Computed values

Compound, Space group, System, Theory, Independent-particle refractive index in the long-wavelength limit, Zero-frequency birefringence at the independent-particle level
HfRb2O3, "P21, No. 4", "gap: HSE06, wavelength: 470, thickness: 500", "r2SCAN with independent particles and HSE06's gap, at long wavelengths", 1.68, 0.030
Zn2CaBa2As2F4, "I4/mmm, No. 139", "gap: G0W0, wavelength: 193, thickness: 500", "r2SCAN with independent particles and G0W0's gap, at long wavelengths", 2.40, 0.151
ordered Mg0.25Cd0.75SiP2, "Cc, No. 9", "gap: HSE06, wavelength: 589, thickness: 500", "r2SCAN with independent particles and HSE06's gap, at long wavelengths", 2.94, 0.037
WVO4, "P-1, No. 2", "gap: HSE06, wavelength: 589, thickness: 500", "r2SCAN+U with independent particles and HSE06's gap, at long wavelengths", 2.60, 0.226
Mo2O5, "C2/c, No. 15", "gap: HSE06, wavelength: 193, thickness: 500", "r2SCAN+U with independent particles and HSE06's gap, at long wavelengths", 3.00, 0.465
GeSiB2As4O13, P1, "gap: HSE06, wavelength: 589, thickness: 500", "r2SCAN with independent particles and HSE06's gap, at long wavelengths", 1.58, 0.094
Ca2FeOsO6, P21/c, "gap: own, wavelength: 589, thickness: 50", "r2SCAN+U with independent particles and r2SCAN+U's gap, at long wavelengths", 2.70, 0.046
La2Ti3O9, P21/m, "gap: own, wavelength: 589, thickness: 500", "r2SCAN with independent particles and r2SCANh's gap, at long wavelengths", 2.29, 0.077